DFT results

orthorhombic Mn2B | DFT-r2SCAN | 11 component of the elastic stiffness tensor in Voigt notation: 509 GPa | 12 component of the elastic stiffness tensor in Voigt notation: 106 GPa | 13 component of the elastic stiffness tensor in Voigt notation: 82.8 GPa | 22 component of the elastic stiffness tensor in Voigt notation: 450 GPa | 23 component of the elastic stiffness tensor in Voigt notation: 104 GPa | 33 component of the elastic stiffness tensor in Voigt notation: 452 GPa
orthorhombic HfTa2Si [Cmcm, No. 63] | DFT-r2SCAN | 11 component of the elastic stiffness tensor in Voigt notation: 263 GPa | 12 component of the elastic stiffness tensor in Voigt notation: 106 GPa | 13 component of the elastic stiffness tensor in Voigt notation: 148 GPa | 22 component of the elastic stiffness tensor in Voigt notation: 349 GPa | 23 component of the elastic stiffness tensor in Voigt notation: 121 GPa | 33 component of the elastic stiffness tensor in Voigt notation: 302 GPa
Y2SnF8 [C2/m] | DFT-r2SCAN | 46 component of the elastic stiffness tensor in Voigt notation: -4.2 GPa
orthorhombic K2AgCaCl5 [Cmc21, No. 36] | r²SCAN+rVV10 | 44 component of the elastic stiffness tensor in Voigt notation: 10.7 GPa | 55 component of the elastic stiffness tensor in Voigt notation: 8.7 GPa | 66 component of the elastic stiffness tensor in Voigt notation: 9.0 GPa
triclinic V2O3F2 [P-1, No. 2] | r²SCAN+U | 24 component of the elastic stiffness tensor in Voigt notation: 6.8 GPa | 25 component of the elastic stiffness tensor in Voigt notation: -4.5 GPa | 26 component of the elastic stiffness tensor in Voigt notation: 41.3 GPa | 34 component of the elastic stiffness tensor in Voigt notation: -9.4 GPa | 35 component of the elastic stiffness tensor in Voigt notation: -21.9 GPa | 36 component of the elastic stiffness tensor in Voigt notation: 22.1 GPa
TbS [Fm-3m] | DFT-r2SCAN | 11 component of the elastic stiffness tensor in Voigt notation: 257 GPa | 12 component of the elastic stiffness tensor in Voigt notation: 27.8 GPa | 44 component of the elastic stiffness tensor in Voigt notation: 24.4 GPa
hexagonal Mo2N [P63/mmc, No. 194] | DFT-r2SCAN (remark: elastically unstable) | 11 component of the elastic stiffness tensor in Voigt notation: 371 GPa | 12 component of the elastic stiffness tensor in Voigt notation: 376 GPa | 13 component of the elastic stiffness tensor in Voigt notation: 205 GPa | 33 component of the elastic stiffness tensor in Voigt notation: 599 GPa | 44 component of the elastic stiffness tensor in Voigt notation: 92.5 GPa
Mn3Ir [Pmmn] | DFT-r2SCAN | 44 component of the elastic stiffness tensor in Voigt notation: 61.2 GPa | 55 component of the elastic stiffness tensor in Voigt notation: 39.1 GPa | 66 component of the elastic stiffness tensor in Voigt notation: 57.7 GPa
monoclinic ScTi5N6 [C2/m, No. 12] | DFT-r2SCAN | 44 component of the elastic stiffness tensor in Voigt notation: 209 GPa | 55 component of the elastic stiffness tensor in Voigt notation: 208 GPa | 66 component of the elastic stiffness tensor in Voigt notation: 191 GPa | 15 component of the elastic stiffness tensor in Voigt notation: -22.3 GPa | 25 component of the elastic stiffness tensor in Voigt notation: 20.5 GPa | 35 component of the elastic stiffness tensor in Voigt notation: 1.8 GPa
monoclinic Na2HTeSO5F3 [P21/c, No. 14] | DFT-r2SCAN | 11 component of the elastic stiffness tensor in Voigt notation: 65.3 GPa | 12 component of the elastic stiffness tensor in Voigt notation: 24.3 GPa | 13 component of the elastic stiffness tensor in Voigt notation: 30.6 GPa | 22 component of the elastic stiffness tensor in Voigt notation: 42.5 GPa | 23 component of the elastic stiffness tensor in Voigt notation: 24.4 GPa | 33 component of the elastic stiffness tensor in Voigt notation: 49.3 GPa
Na(H3PO4)(HSO4) [P21] | r²SCAN+rVV10 | 11 component of the elastic stiffness tensor in Voigt notation: 47.1 GPa | 12 component of the elastic stiffness tensor in Voigt notation: 28.0 GPa | 13 component of the elastic stiffness tensor in Voigt notation: 19.1 GPa | 22 component of the elastic stiffness tensor in Voigt notation: 47.5 GPa | 23 component of the elastic stiffness tensor in Voigt notation: 22.0 GPa | 33 component of the elastic stiffness tensor in Voigt notation: 38.7 GPa
FeCoAlSi [Pmmm] | DFT-r2SCAN | 44 component of the elastic stiffness tensor in Voigt notation: 157 GPa | 55 component of the elastic stiffness tensor in Voigt notation: 163 GPa | 66 component of the elastic stiffness tensor in Voigt notation: 167 GPa
monoclinic Ni8As2P [C2/m, No. 12] | DFT-r2SCAN | 44 component of the elastic stiffness tensor in Voigt notation: 59.9 GPa | 55 component of the elastic stiffness tensor in Voigt notation: 33.3 GPa | 66 component of the elastic stiffness tensor in Voigt notation: 53.3 GPa | 15 component of the elastic stiffness tensor in Voigt notation: -24.7 GPa | 25 component of the elastic stiffness tensor in Voigt notation: 8.5 GPa | 35 component of the elastic stiffness tensor in Voigt notation: 18.0 GPa
Ge(SeO3)2 [Pa-3] | DFT-r2SCAN | 11 component of the elastic stiffness tensor in Voigt notation: 93.7 GPa | 12 component of the elastic stiffness tensor in Voigt notation: 47.3 GPa | 44 component of the elastic stiffness tensor in Voigt notation: 67.3 GPa
VSn [I4/mmm] | DFT-r2SCAN | 11 component of the elastic stiffness tensor in Voigt notation: 161 GPa | 12 component of the elastic stiffness tensor in Voigt notation: 48.3 GPa | 13 component of the elastic stiffness tensor in Voigt notation: 41.5 GPa | 33 component of the elastic stiffness tensor in Voigt notation: 206 GPa | 44 component of the elastic stiffness tensor in Voigt notation: 54.9 GPa | 66 component of the elastic stiffness tensor in Voigt notation: 59.1 GPa
monoclinic Mg2CoGe2 [C2/m, No. 12] | DFT-r2SCAN | 11 component of the elastic stiffness tensor in Voigt notation: 138 GPa | 12 component of the elastic stiffness tensor in Voigt notation: 41.8 GPa | 13 component of the elastic stiffness tensor in Voigt notation: 57.3 GPa | 22 component of the elastic stiffness tensor in Voigt notation: 158 GPa | 23 component of the elastic stiffness tensor in Voigt notation: 39.0 GPa | 33 component of the elastic stiffness tensor in Voigt notation: 148 GPa
rhombohedral Ca2RhAg3 [R-3m, No. 166] | DFT-r2SCAN | 11 component of the elastic stiffness tensor in Voigt notation: 121 GPa | 12 component of the elastic stiffness tensor in Voigt notation: 63.6 GPa | 13 component of the elastic stiffness tensor in Voigt notation: 52.8 GPa | 33 component of the elastic stiffness tensor in Voigt notation: 134 GPa | 44 component of the elastic stiffness tensor in Voigt notation: 32.7 GPa | 14 component of the elastic stiffness tensor in Voigt notation: 9.9 GPa
YRu2Zn2C [P4/mmm] | DFT-r2SCAN | 11 component of the elastic stiffness tensor in Voigt notation: 378 GPa | 12 component of the elastic stiffness tensor in Voigt notation: 101 GPa | 13 component of the elastic stiffness tensor in Voigt notation: 95.8 GPa | 33 component of the elastic stiffness tensor in Voigt notation: 243 GPa | 44 component of the elastic stiffness tensor in Voigt notation: 64.0 GPa | 66 component of the elastic stiffness tensor in Voigt notation: 107 GPa
cubic Zr4Cu2O [Fd-3m, No. 227] | DFT-r2SCAN | 11 component of the elastic stiffness tensor in Voigt notation: 233 GPa | 12 component of the elastic stiffness tensor in Voigt notation: 99.6 GPa | 44 component of the elastic stiffness tensor in Voigt notation: 62.6 GPa
As2Te2S [P-1] | r²SCAN+rVV10 | 44 component of the elastic stiffness tensor in Voigt notation: 8.0 GPa | 55 component of the elastic stiffness tensor in Voigt notation: 12.6 GPa | 66 component of the elastic stiffness tensor in Voigt notation: 7.8 GPa | 14 component of the elastic stiffness tensor in Voigt notation: -0.3 GPa | 15 component of the elastic stiffness tensor in Voigt notation: 1.2 GPa | 16 component of the elastic stiffness tensor in Voigt notation: 5.1 GPa
monoclinic Ca(BF4)2 [C2/c, No. 15] | DFT-r2SCAN | 11 component of the elastic stiffness tensor in Voigt notation: 37.1 GPa | 12 component of the elastic stiffness tensor in Voigt notation: 7.4 GPa | 13 component of the elastic stiffness tensor in Voigt notation: 6.6 GPa | 22 component of the elastic stiffness tensor in Voigt notation: 2.1 GPa | 23 component of the elastic stiffness tensor in Voigt notation: -1.5 GPa | 33 component of the elastic stiffness tensor in Voigt notation: 25.1 GPa
orthorhombic SrRh2O4 [Pnma, No. 62] | DFT-r2SCAN | 11 component of the elastic stiffness tensor in Voigt notation: 284 GPa | 12 component of the elastic stiffness tensor in Voigt notation: 106 GPa | 13 component of the elastic stiffness tensor in Voigt notation: 137 GPa | 22 component of the elastic stiffness tensor in Voigt notation: 388 GPa | 23 component of the elastic stiffness tensor in Voigt notation: 141 GPa | 33 component of the elastic stiffness tensor in Voigt notation: 296 GPa
orthorhombic Ni3Cu [Cmmm, No. 65] | DFT-r2SCAN | 11 component of the elastic stiffness tensor in Voigt notation: 344 GPa | 12 component of the elastic stiffness tensor in Voigt notation: 174 GPa | 13 component of the elastic stiffness tensor in Voigt notation: 92.3 GPa | 22 component of the elastic stiffness tensor in Voigt notation: 271 GPa | 23 component of the elastic stiffness tensor in Voigt notation: 168 GPa | 33 component of the elastic stiffness tensor in Voigt notation: 366 GPa
monoclinic CaAl2I8 [C2/m, No. 12] | r²SCAN+rVV10 | 46 component of the elastic stiffness tensor in Voigt notation: -1.3 GPa
CsCl-type LaAs | r²SCAN+rVV10 (remark: elastically unstable) | 11 component of the elastic stiffness tensor in Voigt notation: 143 GPa | 12 component of the elastic stiffness tensor in Voigt notation: 40.2 GPa | 44 component of the elastic stiffness tensor in Voigt notation: -13.7 GPa
rhombohedral Hf2V3Ru [R-3m, No. 166] | DFT-r2SCAN | 11 component of the elastic stiffness tensor in Voigt notation: 254 GPa | 12 component of the elastic stiffness tensor in Voigt notation: 140 GPa | 13 component of the elastic stiffness tensor in Voigt notation: 153 GPa | 33 component of the elastic stiffness tensor in Voigt notation: 285 GPa | 44 component of the elastic stiffness tensor in Voigt notation: 64.0 GPa | 14 component of the elastic stiffness tensor in Voigt notation: 5.9 GPa
orthorhombic Na3Sr [Immm, No. 71] | DFT-r2SCAN | 11 component of the elastic stiffness tensor in Voigt notation: 12.5 GPa | 12 component of the elastic stiffness tensor in Voigt notation: 7.7 GPa | 13 component of the elastic stiffness tensor in Voigt notation: 7.7 GPa | 22 component of the elastic stiffness tensor in Voigt notation: 16.1 GPa | 23 component of the elastic stiffness tensor in Voigt notation: 3.0 GPa | 33 component of the elastic stiffness tensor in Voigt notation: 15.0 GPa
monoclinic Ti4Ta2C5 [C2/m, No. 12] | DFT-r2SCAN | 46 component of the elastic stiffness tensor in Voigt notation: 23.9 GPa
KNaNbOF5 [P4/nmm] | DFT-r2SCAN | 11 component of the elastic stiffness tensor in Voigt notation: 51.3 GPa | 12 component of the elastic stiffness tensor in Voigt notation: 28.9 GPa | 13 component of the elastic stiffness tensor in Voigt notation: 21.2 GPa | 33 component of the elastic stiffness tensor in Voigt notation: 69.0 GPa | 44 component of the elastic stiffness tensor in Voigt notation: 6.8 GPa | 66 component of the elastic stiffness tensor in Voigt notation: 31.0 GPa
LaRuSn2 [Cmcm] | DFT-r2SCAN | 11 component of the elastic stiffness tensor in Voigt notation: 154 GPa | 12 component of the elastic stiffness tensor in Voigt notation: 61.9 GPa | 13 component of the elastic stiffness tensor in Voigt notation: 103 GPa | 22 component of the elastic stiffness tensor in Voigt notation: 123 GPa | 23 component of the elastic stiffness tensor in Voigt notation: 59.1 GPa | 33 component of the elastic stiffness tensor in Voigt notation: 120 GPa
triclinic C14H12N4O3 [P-1, No. 2] | r²SCAN+rVV10 | 45 component of the elastic stiffness tensor in Voigt notation: 2.1 GPa | 46 component of the elastic stiffness tensor in Voigt notation: -1.5 GPa | 56 component of the elastic stiffness tensor in Voigt notation: -0.9 GPa
monoclinic Cr3S4 | DFT-r2SCAN | 46 component of the elastic stiffness tensor in Voigt notation: 0.8 GPa